Q: What does ωB97X-D3(BJ) give for NbCl5 + SiHCl → Nb(SiHCl2)Cl4 (insertion, gas phase) (remark: an atom bridges the metal and another atom in the product)?
A: The reaction entropy change ΔS at 298 K and a pressure of 1 bar is -160.3 J/(mol K) and the change in zero-point energy on reaction is 11.3 kJ mol⁻¹.

Q: What does ωB97X-D3(BJ) give for the gas-phase protolysis Pt(CH3)(NH2)(cod) + NH3 → Pt(NH2)2(cod) + CH4 (cod: 1,5-cyclooctadiene)?
A: The reaction entropy change ΔS at 298 K and a pressure of 1 bar is -21.5 J/(mol K) and the change in zero-point energy on reaction is 0.8 kJ mol⁻¹.

Q: What does ωB97X-D3(BJ) give for the reaction CpIn(g) + CH3OH(g) → In(CH3O)(g) + C5H6(g)?
A: The reaction entropy change ΔS at 298 K and a pressure of 1 bar is 27.2 J/(mol K) and the change in zero-point energy on reaction is -3.2 kJ mol⁻¹.

Task: estimate the ωB97X-D3(BJ) result for the gas-phase protolysis B(CH3)3 + CH3SH → B(CH3)2(SCH3) + CH4.
Answer: reaction entropy change ΔS at 298 K and a pressure of 1 bar -27.3 J/(mol K) and change in zero-point energy on reaction 6.4 kJ mol⁻¹